Computed values

formula & case & functional & remark & result \\
\hline
α-cristobalite SiO$_2$(101) surface with 4.9 single silanol groups per nm² & band of the Mo-O stretch of O bonded to Mo and Si (mixed with the Si-O stretch of O bonded to Mo and Si; one mode per cell) at the reacting site after the step O-MoCl4* + NH3 → O-MoCl3(NH2)* + HCl (earlier: MoCl5 binds at O-H and loses Cl as HCl), lateral cell size 1.6 nm² & r2SCAN+rVV10 & the product may have lower forms & ⟨d⟩ of the stretching bonds 1.803 Å; Cartesian spring constant between the bonded atoms along the internuclear axis 28.8 eV/Å²; share of the assigned vibration in the band 48 % \\
otherwise H-terminated Si(001)-2×1 & band of the Si-H stretch of SiH2 bonded to C and Cl (2 modes per cell) at the reacting site after the step SiH2Cl2(g) → SiH2Cl* + Cl* (at the two atoms of one dimer (bare Si and bare C)), lateral cell size 2.4 nm² & rev-vdW-DF2 & the product may have lower forms & ⟨d⟩ of the stretching bonds 1.500 Å \\